DFT results

We ran r²SCAN + harmonic transition-state theory on an O vacancy near the interface of a HfO2 and SiO2 bilayer on Si(110), HfO2 outermost (0.5 Å into the amorphous SiO2 from interface 1, the upper (110) face of Si against SiO2, total charge 0, reaction: Si-Si + H2 → Si-H + H-Si) (remark: one path at one site in one model; only H's modes are counted; no tunnelling; not checked against measurements) and found that its kinetic isotope effect on the forward rate, hydrogen over deuterium (at 125 °C) is 2.6, its kinetic isotope effect on the forward rate, hydrogen over deuterium (at 400 °C) is 2.2, its kinetic isotope effect on the reverse rate, hydrogen over deuterium (at 125 °C) is 2.7 and its kinetic isotope effect on the reverse rate, hydrogen over deuterium (at 400 °C) is 2.0. When Y-substituted Pbca ZrO2 (antipolar orthorhombic), Y/(all cations) = 6.25%, compensating O vacancy site fraction = 1.56% (Zr30Y2O63 SQS supercell, one configuration, matched to the polar phase's (111) plane at -3% biaxial strain, own lowest-energy orientation) is calculated with PBEsol (remark: not checked against measurements), the computed band gap (counting any defect levels) is 3.2 eV. We ran rev-vdW-DF2 on atomic N on the Al-terminated θ-CuAl2(001) surface (adsorbate density 5.5 N nm⁻² (4/cell), lowest-energy position of the weakest-bound atom, remaining adsorbates on the surface) and found that its height of N above the clean surface's top atoms is 1.05 Å, its distance from N to the nearest Al is 1.85 Å, its distance from N to the nearest other N of the layer is 3.50 Å and its Bader charge of N is -2.23 e. We ran ωB97X-D3(BJ) on the transition state for the gas-phase protolysis reaction Rh(CH2CHCH2)(CO)2 + N2H4 → Rh(NH2NH)(CO)2 + CH3CHCH2 (singlet-state reaction) and found that its H-C distance (forming bond) is 1.28 Å and its H-C Mayer bond order (forming bond) is 0.65. We ran rev-vdW-DF2 on the elementary step WBr5* + Si* → WBr4* + SiBr* on W(110) (remark: this method puts whole depositions too far uphill) and found that its reaction energy (each species adsorbed separately) is -0.26 eV. We ran PBE0-D3(BJ)/SMD//B3LYP-D4 on the aqueous cleavage of the Si-N bond of Si(OSiH3)2(NH2)-NHSiH3 (a cluster model of silicon oxynitride) by HF with H3O⁺ (3 further explicit waters, etchant at 1 mol/L, its parts already together, an alternative to the lowest path found, associative path) (remark: this method missed its lab check; ωB97M-V's Si-N barriers are far below those from measured etch rates) and found that its Gibbs energy barrier at 25 °C (largest rise from the reactants or any minimum reached first) is 45.6 kJ/mol. When H at the Σ9 symmetric tilt GB in fcc Rh with boundary plane (221) and tilt axis [1-10] (at interstitial sites, 2.31 atoms nm⁻² of solute) is calculated with PBEsol + Landauer transport (remark: the same calculation in r2SCAN missed its lab check on pure metals' clean boundaries; may not be converged), the specific resistance added to the clean boundary's is 0.004 fΩ m², the specific resistance is 0.411 fΩ m², the mean electron reflection probability is 48.0 % and the Landauer conductance per area is 1.167 ×10¹⁵ S/m². We ran HSE06 + Boltzmann transport with a constant mean free path on tetragonal Lu2Ni2In (P4/mbm) (crystal structure from r2SCAN) (remark: the same calculation in r2SCAN missed its lab check) and found that its ordinary weak-field Hall coefficient at 295 K (negative if electron-like) (field along a) is -1.36 ×10⁻¹⁰ m³/C, its ordinary weak-field Hall coefficient at 295 K (negative if electron-like) (field along c) is 1.05 ×10⁻¹⁰ m³/C and its ordinary weak-field Hall coefficient at 295 K (negative if electron-like) (averaged over directions) is -0.560 ×10⁻¹⁰ m³/C. When conversion of surface-bound cyclo[C(CHCH2)CHCHCHCH] to cyclo[C(CHCH)CHCHCHCH] by O adatoms, with OH* as co-product, on Ni(111) is calculated with harmonic transition-state theory on rev-vdW-DF2 (remark: this method missed its lab check on barriers), the log10 of the forward rate constant in s⁻¹ (200 °C, per site at unit coverages) is 1.4, the log10 of the forward rate constant in s⁻¹ (300 °C, per site at unit coverages) is 3.5, the log10 of the forward rate constant in s⁻¹ (400 °C, per site at unit coverages) is 4.9 and the log10 of the backward rate constant in s⁻¹ (300 °C, per site at unit coverages) is 5.1. When the reaction NH3* → NH2* + H* on Ni-terminated δ-Ni2Si(100) (axes b < a < c) is calculated with rev-vdW-DF2 (remark: not checked against measurements), the reaction energy (each species adsorbed separately) is 0.16 eV. We ran r²SCAN on r²SCAN+rVV10 geometries on the reaction Al-O + HF → Al-F + H-O of one molecule with one Al-O bond in vitreous HfAl2O5 (scission of a representative 1.84 Å bond, with 6 O around the attacked aluminum and 3 Al around the leaving oxygen, whose other bonds lie 98° and 105° from it) (remark: the same calculation in r2SCAN+rVV10 missed its lab check on reaction energies; a learned potential made the glass; other bonds change too; the search is unsure in glasses with a metal; the molecule splits at another bond first; the attacked bond doesn't fully break) and found that its reaction energy (from the free gas and the empty glass, negative if favourable) is -0.10 eV. We ran DD-r²SCAN on the aluminum–oxygen complex (Al_Ga–O_i) in monoclinic Ga2O3 (energetically preferred configuration in each charge state) (remark: the supercell may bias an open shell's anisotropy; not checked against measurements) and found that its slope of the formation energy with tensile biaxial strain in the (001) plane (charge +1, Fermi level at the valence band top) is -94 meV/% and its slope of the formation energy with tensile strain under uniaxial stress along [100] (charge +1, Fermi level at the valence band top) is -5 meV/%. When aqueous-phase splitting by the HF2⁻ ion of the In–N linkage in the [In(OH)3–NH2]⁻ cluster representing InN at high pH (3 additional explicit water molecules, 1 M etchant, pathway in which the metal first binds the incoming group) is calculated with ωB97M-V/SMD//B3LYP-D4 (remark: this method missed its lab check; continuum solvation is poor at so high a charge; the metal has fewer neighbors than in many solids, so may react far more easily than its film; the metal may hold too few waters; ωB97M-V's barriers on metals are below measured ones), the gas-phase electronic part of the Gibbs energy barrier at 25 °C is 32.0 kJ/mol, the continuum solvation part of the Gibbs energy barrier at 25 °C is -0.5 kJ/mol, the zero-point part of the Gibbs energy barrier at 25 °C is -2.0 kJ/mol, the thermal enthalpy part of the Gibbs energy barrier at 25 °C is -1.0 kJ/mol and the entropic (-TΔS) part of the Gibbs energy barrier at 25 °C is 1.1 kJ/mol. We ran r²SCAN+rVV10 on the reaction C5HF6O2* + H2O → Hhfac + OH* at a full inhibitor layer of hexafluoroacetylacetone (enol) (bound by Hhfac → C5HO2F6* + ½ H2; 2.5 per nm²) on clean Ru(0001) (1.57 nm² of surface per supercell) and found that its Bader charge of the reacting F atom at the transition state is -0.68 e and its Bader charge of the reacting H atom at the transition state is 0.63 e. We ran HSE06-D3//r²SCAN+rVV10 on (3-aminopropyl)triethoxysilane adsorbed on amorphous SiO2 with 2.1 OSiMe3 and 2.1 OH per nm² (intact molecule, surface coverage 0.69 nm^-2) (remark: not checked against measurements; distant slab atoms move, so it may depend on the cell's size; one small patch, and a learned potential made the glass; the surface is metastable, as it has a lower form) and found that its adsorption energy (negative if bound) is -1.28 eV. When the phosphorus interstitial (P_i) in cubic IrAl (Pm-3m) (in equilibrium with PH3 and H2 at 1 bar each, compound phases excluded) is calculated with r2SCAN (remark: not checked against measurements; the real crystal is probably full of vacancies, unlike this ideal one; the small cell strains the interstitial, raising its energy), the log10 of the solubility in P atoms per host atom (100 °C) is -92.5, the log10 of the solubility in P atoms per host atom (400 °C) is -50.7 and the log10 of the solubility in P atoms per host atom (800 °C) is -31.3. We ran HISS + one-dimensional multiphonon theory with HSE06 coupling on the iridium interstitial (Ir_i) in 4H-SiC (μ_tot(q = +2) = 1 μB, μ_tot(q = +1) = 0 μB, q = +2 in a metastable atomic configuration) (remark: one charge is never the lowest (negative U); such values missed their lab check badly, and real capture can be far faster) and found that its direct multiphonon capture cross-section at 300 K (hole capture at charge +1) is 4e-17 cm². When the reaction CCCCC* → CCC* + C2* on Si-terminated tetragonal MoSi2(112) is calculated with rev-vdW-DF2, the C-C distance in the transition state (breaking bond) is 2.32 Å, the magnitude of the transition state's imaginary frequency (rigid slab) is 318 cm-1, the net Bader charge on the adsorbate in the transition state is -5.24 e and the zero-point correction to the forward barrier is -0.10 eV. We ran DD-PBE0 on HSE06 geometries on the iron interstitial (Fe_i) in monoclinic HfO2 (P21/c) (charge +1, spin 3/2, about Ci symmetry, nucleus: Hf with 7 O at 2.08 to 2.26 Å and 1 Fe at 2.48 Å, 2.48 Å from the atom with the most spin, mean of 2 alike) and found that its net spin on the atom (in its Voronoi cell) is -0.048 electrons. When gaseous SiF2(OMe) (name: difluoro(methoxo)silicon) is calculated with ωB97X-D3(BJ), the zero-point energy is 1.319 eV, the lowest harmonic wavenumber is 40 cm-1 and the highest harmonic wavenumber is 3160 cm-1. We ran transition-state theory on r²SCAN+rVV10 on the reaction O-H* + MoCp2H2 → O-MoH2(C5H5)* + CpH (MoCp2H2 = bis(cyclopentadienyl)dihydridomolybdenum) at a full inhibitor layer of aniline (bound by aniline + OH* → C6H6N* + H2O; 4.5 per nm²) on a-Al2O3 with a surface OH coverage of 7.2 per nm² (A = 1.11 nm², P = 10 Pa) (remark: not checked against measurements; from a constrained structure, not a true saddle; one patch of a glass that a learned potential made; the final products' energy is unknown; the slab has a lower form; with estimated vibrations) and found that its log10 of the net rate per site in s⁻¹, ignoring competing reactions (150 °C) is -87.3, its log10 of the net rate per site in s⁻¹, ignoring competing reactions (250 °C) is -70.8 and its log10 of the net rate per site in s⁻¹, ignoring competing reactions (350 °C) is -59.5. We ran PBE0-D3(BJ)//ωB97X-D3(BJ) on the dipolar dissociation (DD) channel e⁻ + CuCl(OH) → [OH]⁻ + [CuCl]⁺ + e⁻ (gas phase) (remark: not checked against measurements) and found that its thermochemical threshold energy at 0 K is 10.96 eV. We ran r²SCAN-D4//ωB97X-D3(BJ) on the gas-phase dissociative ionization e⁻ + ZnH(NEtMe) → Zn(NEtMe) + H⁺ + 2 e⁻ (remark: not checked against measurements) and found that its thermochemical threshold energy at 0 K is 17.03 eV. When a Ga atom (bonded to 4 O; 3.61 Å from the defect) at an O vacancy holding one H (charge -1; as H on metal; the missing O was bonded to 1 In and 2 Ga; nearest metals Ga at 1.5 Å, Ga at 1.7 Å, In at 2.7 Å, Zn at 3.1 Å and In at 3.5 Å) in amorphous phase of In-Ga-Zn-O with 1:3:2 cation stoichiometry is calculated with LAK on r²SCAN geometries (remark: such values missed their lab check; a learned potential made the glass; metals trap two of the electrons, and in HSE06 such forms are almost never as stable as charge +1), the quadrupole coupling C_Q of ⁷¹Ga is 17.1 MHz.